Computed values

compound & symmetry & case & theory & remark & surface energy per unit area [J m⁻²] \\
\hline
BiCuF₂S & Cmcm & (110)-oriented surface, slab thickness = 14.7 Å & AM05 & doubtful: it includes the strain energy of another functional's geometry & 0.43 \\
ScInN2 & Pmma & (100) surface, 11.3 Å film & PBEsol & - & 2.14 \\
Br₅InTl₄ & I4/m & (110)-oriented surface, slab thickness = 22.0 Å & PET-MAD-S 1.6 (machine-learned potential) & - & 0.11 \\
ordered Sr₁.₅Ca₀.₅Zn & P4/mmm & (110)-oriented surface, slab thickness = 5.5 Å & r2SCAN & - & 0.49 \\
FrHgLiSe₂ & I4̄m2 & (100)-oriented surface, slab thickness = 8.8 Å & PET-MAD-S 1.6 (machine-learned potential) & - & 0.35 \\
InNZr₂ & R3̄m & (112̄0)-oriented surface, slab thickness = 9.8 Å & HSE12s & doubtful: it includes the strain energy of another functional's geometry & 1.67 \\
ordered Sr₀.₅Ca₀.₅CrO₄ & I4̄m2 & (100)-oriented surface, slab thickness = 11.1 Å & HSE06 & - & 0.26 \\
Hf₂Si₂TaZr & Fmm2 & (110)-oriented surface, slab thickness = 4.5 Å & r2SCAN & - & 2.21 \\